Computed values

WC run on cubic Pt3Hg (111) surface (Pm-3m), film 9.2 angstroms in thickness finished: mean density of states in a window of roughly ±0.2 eV centred on E_F = 1.077 states/eV per atom
vdW-DF run on Na6ZnGe2 (C2/m), (010) surface, 10.4 Å film finished: mean density of states in a window of roughly ±0.2 eV centred on E_F = 0.200 states/eV per atom